CoIr3 (space group Imm2) by MACE-MPA-0 (machine-learned potential) → mixing energy relative to Co and Ir in the P63/mmc structure -27.91 meV per atom